{"compound": "amorphous gallium-zinc oxide (1:1 Ga:Zn)", "system": "O atom (bonded to 1 Ga and 2 Zn at 1.84 to 1.96 Å) (the higher in coupling of 2 such), defect-free, quenched sample 5", "method": "r²SCAN", "remark": "such values missed their lab check; a learned potential made the glass", "quadrupole coupling C_Q of ¹⁷O [MHz]": 5.92, "field-gradient asymmetry η": 0.27}